Computed values

At the DD-r²SCAN level, substitutional manganese in diamond (carbon) (lowest-energy configuration for each charge state) shows a triply degenerate eigenvalue of the elastic dipole tensor (q = -1, E_F = E_v, > 0 for dilatation of the crystal) of 26.5 eV.
According to DD-r²SCAN, a vanadium dopant on a silicon site in zinc-blende GeSi (ordered alloy, ground-state structure in each charge state) (remark: not checked against measurements) has a triply degenerate eigenvalue of the elastic dipole tensor (q = -1, E_F = E_v, > 0 for dilatation of the crystal) of 3.6 eV.
At the r²SCAN level, a scandium dopant on a ruthenium site in B2 ruthenium monoaluminide (#221) (remark: not checked against measurements) shows an elastic dipole P, with P_ij = P δ_ij (positive for expansion of the host) of 12.2 eV.
According to DD-r²SCAN, Pb on Mg's site in MgO (Fm-3m) (in its lowest form at each charge) (remark: the supercell may bias an open shell's anisotropy; not checked against measurements) has a triply degenerate eigenvalue of the elastic dipole tensor (q = +1, E_F = E_v, > 0 for dilatation of the crystal) of 17.2 eV.
According to GGA-PBEsol, substitutional palladium in elemental silver (#225) (remark: this method missed its lab check) has an elastic dipole P, with P_ij = P δ_ij (positive for expansion of the host) of -2.0 eV.
According to GGA-PBEsol, a lithium dopant on a scandium site in L12 scandium trialuminide (remark: not checked against measurements) has an elastic dipole P, with P_ij = P δ_ij (positive for expansion of the host) of -1.1 eV.
According to GGA-PBEsol, substitutional gold in body-centered cubic niobium metal (remark: this method missed its lab check) has an elastic dipole P, with P_ij = P δ_ij (positive for expansion of the host) of -2.0 eV.
At the GGA-PBEsol level, Co on Al's site in B2 NiAl (Pm-3m) (remark: not checked against measurements) shows an elastic dipole P, with P_ij = P δ_ij (positive for expansion of the host) of -3.2 eV.
At the HSE level, an interstitial vanadium atom in diamond-cubic germanium (in the lowest-lying minimum on its diffusion path) (remark: the same calculation in r2SCAN missed its lab check) shows a triply degenerate eigenvalue of the elastic dipole tensor (q = +2, E_F = E_v, > 0 for dilatation of the crystal) of 6.4 eV.
According to RPBE, substitutional germanium in fcc iridium (remark: the same calculation in PBEsol missed its lab check) has an elastic dipole P, with P_ij = P δ_ij (positive for expansion of the host) of 1.1 eV.
At the RPBE level, substitutional indium in fcc gold (remark: the same calculation in PBEsol missed its lab check) shows an elastic dipole P, with P_ij = P δ_ij (positive for expansion of the host) of 2.8 eV.
At the HSE level, a gallium dopant on a silicon site in beta-carborundum (lowest-energy configuration for each charge state) (remark: not checked against measurements) shows a triply degenerate eigenvalue of the elastic dipole tensor (q = -1, E_F = E_v, > 0 for dilatation of the crystal) of 6.7 eV.
According to GGA-PBEsol, substitutional platinum in bcc wolfram (remark: this method missed its lab check) has an elastic dipole P, with P_ij = P δ_ij (positive for expansion of the host) of -0.5 eV.
According to GGA-PBEsol, interstitial C in Pt (Fm-3m) (in the lowest form on its migration path) (remark: this method missed its lab check) has an elastic dipole P, with P_ij = P δ_ij (positive for expansion of the host) of 19.7 eV.
At the RPBE level, Rh on Co's site in Co (Fm-3m) (remark: this method missed its lab check) shows an elastic dipole P, with P_ij = P δ_ij (positive for expansion of the host) of 5.0 eV.
At the DD-r²SCAN level, substitutional tungsten in c-elemental silicon (lowest-energy configuration for each charge state) shows a diagonal component of the isotropic elastic dipole tensor, P_11 = P_22 = P_33 (charge state 0, positive for lattice expansion) of 4.0 eV.